Calculations on a ferroelectric Pca2_1 Hf0.5Zr0.5O2(001) film sandwiched between O-terminated IrO2(100) electrodes under short-circuit conditions (8 cation planes thick, ordered alloy, rutile IrO2 strained to fit the film, abrupt single-domain model, polarization counted from cubic fluorite, with 1 O removed for each outermost cation at its top interface, polarized away from the top interface) with r2SCAN+rVV10 (remark: not checked against measurements) yield a mean out-of-plane polar cation–anion displacement δz in the bulk crystal of 0.29 Å.
Calculations on a short-circuited TiN(111)/Al0.67Sc0.33N(0001)/TiN(111) capacitor with a wurtzite film and Ti-terminated electrodes (8 cation planes thick, ordered alloy with zigzag chains of the rarer cation, rock-salt TiN strained to fit the film, abrupt single-domain model, with Hf in place of all the outermost cations at its top interface, polarized away from the top interface) with r2SCAN+rVV10 (remark: not checked against measurements) yield a mean out-of-plane polar cation–anion displacement δz in the bulk crystal of 0.50 Å.